Simulation summary

## hexagonal BaLaAu₄ intermetallic in P6/mmm
MACE-MPA-0 (machine-learned potential) results
elastic constant C44: 15.40 GPa
Poisson's ratio (Hill average): 0.380
longitudinal speed of sound in a polycrystal: 2.483 km/s
transverse speed of sound in a polycrystal: 1.092 km/s
elastic Debye temperature: 121.9 K

## La2Ag3CuAl4 in C222, Sr substituting for La, 1 in 6
HSE06 results
substitution energy: 0.85 eV

## cubic Rb₂LiCdF₆ (rubidium lithium cadmium fluoride) in Fm3̄m, neutral interstitial Rb (Rbᵢ), 40-atom cell
r²SCAN results
largest shift of a host atom: 0.649 Å

## cubic Mn₁₁Si₅ (manganese silicide) in Pm3̄m, substitutional Al on the Si site (Al_Si) (site 1 of 3), 1 in 10
PBEsol results
remark: doubtful: the cells may be in different spin or electronic states, so their differences needn't come from the stated change
substitution energy: 0.70 eV

## monoclinic Pd₂AuAg₂In₂ intermetallic in C2/m, (100) facet, 13.7 Å film
optPBE-vdW results
work function: 4.36 eV

## cubic Au₃In intermetallic in Pm3̄m, neutral In vacancy (V_In), 32-atom cell, Au-rich
r²SCAN results
remark: doubtful
defect formation energy: 0.06 eV

## orthorhombic Cd₃S₂Te in Imm2, (100) facet, 4.3 Å film
PBEsol results
ionization energy: 5.75 eV

## rhombohedral Be₂BO₃F in R3̄c, substitutional Sn on the B site (Sn_B), 1 in 6
r2SCAN+D3(BJ) results
net spin moment of the cell: 1 μB
largest spin moment on one atom: 0.133 μB